Simulation summary

When an O atom (bonded to 3 In; to 4 In without the defect; 2.68 Å from the defect) at an O vacancy holding one H (charge -1; as H on metal; the missing O was bonded to 2 In and 2 Zn; nearest metals Zn at 1.7 Å, In at 2.2 Å, Zn at 2.3 Å, In at 2.6 Å and Zn at 3.7 Å) in amorphous In-Ga-Zn oxide (In:Ga:Zn = 3:1:1) is calculated with HSE06 on r²SCAN geometries (remark: such values missed their lab check; a learned potential made the glass; it may ionize in a larger cell; metals trap two of the electrons, and in HSE06 such forms are almost never as stable as charge +1), the NQCC C_Q for ¹⁷O is 6.21 MHz.

We ran LAK on r²SCAN geometries on an O atom (bonded to 2 In, 1 Ga and 1 Zn; 3.67 Å from the defect) at interstitial H (charge +1; as a hydroxyl; nearest metals Ga at 2.4 Å, Ga at 2.6 Å, In at 2.7 Å, Ga at 2.8 Å and Ga at 3.0 Å) in a-In–Ga–Zn–O with cation ratio In:Ga:Zn = 2:3:1 (remark: such values missed their lab check; a learned potential made the glass) and found that its NQCC C_Q for ¹⁷O is -1.82 MHz.

When an O atom (bonded to 1 In and 2 Zn; 3.25 Å from the defect) at interstitial H (charge -1; as a hydroxyl; nearest metals Zn at 2.5 Å, Zn at 2.5 Å, In at 2.6 Å, In at 2.9 Å and In at 3.1 Å) in amorphous indium-zinc oxide (1:1 In:Zn) is calculated with r2SCAN (remark: such values missed their lab check; a learned potential made the glass; it may ionize in a larger cell; metals trap two of the electrons, and in HSE06 such forms are almost never as stable as charge +1; includes a lasting rearrangement of the glass), the NQCC C_Q for ¹⁷O is 5.20 MHz and the quadrupolar asymmetry is 0.52.

When an O atom (bonded to 2 In and 1 Ga; 2.85 Å from the defect) at an O vacancy holding one H (charge +1; as H on metal; the missing O was bonded to 3 In; nearest metals In at 2.1 Å, In at 2.2 Å, In at 2.9 Å, In at 3.7 Å and In at 3.7 Å) in a-In–Ga–Zn–O with cation ratio In:Ga:Zn = 4:1:1 is calculated with r2SCAN (remark: such values missed their lab check; a learned potential made the glass), the NQCC C_Q for ¹⁷O is 5.44 MHz and the quadrupolar asymmetry is 0.20.

When an O atom (bonded to 2 In and 1 Zn; to 3 In and 1 Zn without the defect; 1.91 Å from the defect) at interstitial H (charge -1; as a hydroxyl; nearest metals Zn at 2.4 Å, In at 2.5 Å, Zn at 2.6 Å, In at 2.8 Å and In at 3.1 Å) in amorphous indium-zinc oxide (2:1 In:Zn) is calculated with HSE06 on r²SCAN geometries (remark: such values missed their lab check; a learned potential made the glass; metals trap two of the electrons, and in HSE06 such forms are almost never as stable as charge +1; includes a lasting rearrangement of the glass), the NQCC C_Q for ¹⁷O is 2.58 MHz.

When an O atom (bonded to 3 In and 1 Zn; 3.43 Å from the defect) at an O vacancy holding one H (charge +1; as H on metal; the missing O was bonded to 3 In; nearest metals In at 2.0 Å, In at 2.0 Å, In at 2.2 Å, Zn at 3.3 Å and In at 3.6 Å) in amorphous indium-zinc oxide (5:1 In:Zn) is calculated with LAK on r²SCAN geometries (remark: such values missed their lab check; a learned potential made the glass), the NQCC C_Q for ¹⁷O is 2.18 MHz.

We ran LAK on r²SCAN geometries on an O atom (bonded to 1 In and 2 Ga; to 1 In and 3 Ga without the defect; 2.86 Å from the defect) at interstitial H (charge +1; as a hydroxyl; nearest metals Ga at 2.3 Å, Ga at 2.5 Å, Ga at 2.7 Å, In at 2.9 Å and In at 3.1 Å) in amorphous indium-gallium oxide (1:5 In:Ga) (remark: such values missed their lab check; a learned potential made the glass) and found that its NQCC C_Q for ¹⁷O is 4.79 MHz.

When an O atom (bonded to 2 In and 2 Zn; 2.35 Å from the defect) at interstitial H (charge -1; as a hydroxyl; nearest metals Zn at 2.5 Å, In at 2.5 Å, Zn at 2.6 Å, In at 2.7 Å and Zn at 2.7 Å) in amorphous indium-zinc oxide (1:3 In:Zn) is calculated with LAK on r²SCAN geometries (remark: such values missed their lab check; a learned potential made the glass; it may ionize in a larger cell; metals trap two of the electrons, and in HSE06 such forms are almost never as stable as charge +1; the sign means little, as η is near 1), the NQCC C_Q for ¹⁷O is -2.15 MHz.

We ran HSE06 on r²SCAN geometries on an O atom (neighbours In at 2.02 Å (which has 5 O), In at 2.13 Å (6 O), In at 2.16 Å (5 O), In at 2.51 Å (5 O); 2.73 Å from the defect) at an O vacancy holding one H (charge +1; as H on metal; the missing O was bonded to 2 In, 1 Ga and 1 Zn; nearest metals Ga at 1.8 Å, Zn at 2.1 Å, In at 2.2 Å, In at 2.5 Å and In at 3.4 Å) in amorphous In-Ga-Zn oxide (In:Ga:Zn = 3:2:1) (remark: such values missed their lab check; a learned potential made the glass) and found that its NQCC C_Q for ¹⁷O is 2.98 MHz and its quadrupolar asymmetry is 0.58.

When an O atom (bonded to 1 Ga and 2 Zn; 2.84 Å from the defect) at interstitial H (charge +1; as a hydroxyl; nearest metals Ga at 2.5 Å, Zn at 2.5 Å, Zn at 2.6 Å, In at 2.8 Å and Ga at 3.0 Å) in a-In–Ga–Zn–O with cation ratio In:Ga:Zn = 1:2:1 is calculated with r2SCAN (remark: such values missed their lab check; a learned potential made the glass), the NQCC C_Q for ¹⁷O is 5.25 MHz and the quadrupolar asymmetry is 0.62.

We ran HSE06 on r²SCAN geometries on an O atom (bonded to 4 In; 2.78 Å from the defect) at interstitial H (charge -1; as H on metal; nearest metals Ga at 1.7 Å, In at 1.9 Å, In at 2.9 Å, In at 3.2 Å and Ga at 3.6 Å) in amorphous indium-gallium oxide (2:1 In:Ga) (remark: such values missed their lab check; a learned potential made the glass; usually not the lowest form at this charge) and found that its NQCC C_Q for ¹⁷O is 2.32 MHz.

We ran r2SCAN on an O atom (bonded to 3 In at 2.03 to 2.17 Å) in a-In–Ga–Zn–O with cation ratio In:Ga:Zn = 10:1:1 (defect-free, quenched sample 7) (remark: such values missed their lab check; a learned potential made the glass) and found that its NQCC C_Q for ¹⁷O is 4.09 MHz and its quadrupolar asymmetry is 0.61.